Computed values

1. Na₂C₆O₄Br₂·4H₂O [P1̄, #2]: r2SCAN+SOC ratio of electrical conductivity to relaxation time along the highest-conductivity axis at 900 K without doping 0.0013 ×10¹⁸ per Ω m s, undoped electrical conductivity normalised by relaxation time τ (second principal axis, 900 K) 0.00023 ×10¹⁸ per Ω m s, smallest eigenvalue of the σ/τ tensor at zero doping and 900 K 7.3e-05 ×10¹⁸ per Ω m s